DFT results

Within Boltzmann equation in r2SCAN+U, with W's mass set to 58.7, double perovskite barium nickel tungstate (temperature: 300, mass of: W, mass: 58.7) (remark: without scattering by spins) is found to have an average lattice thermal conductivity at 300 K (BTE, r2SCAN+U) with the atomic mass of one element changed of 5.91 W/m·K, a lattice thermal conductivity along the most conductive direction at 300 K from the Boltzmann transport equation (r2SCAN+U, atomic mass of one element changed) of 5.91 W/m·K, a κ_lat along the lowest-conductivity axis (T = 300 K, BTE, r²SCAN+U, mass of one atomic species changed) of 5.91 W/m·K, a ratio of highest to lowest directional lattice thermal conductivity at 300 K from the Boltzmann transport equation with r2SCAN+U and a modified atomic mass for one element of 1.00, an isotopically pure κ_lat at 300 K (orientational average, phonon BTE, r²SCAN+U, mass substitution on one element) of 5.97 W/m·K and a r²SCAN+U phonon BTE thermal conductivity in the a direction at 300 K with a modified mass for one atomic species of 5.91 W/m·K.